First-principles data

## FeCoNi2 in P4/mmm
WC results
net magnetic moment μ: 1.4 μB/atom

## CrMnAsP in Pm, 1 + 1 superlattice
optB86b-vdW results
net magnetic moment μ: 0.7 μB/atom

## Gd4BiSbO4 in P4/mmm, 1 + 1 superlattice
r2SCAN results
net magnetic moment μ: 2.8 μB/atom

## RhNi3 in I4/mmm
PBEsol results
net magnetic moment μ: 0.7 μB/atom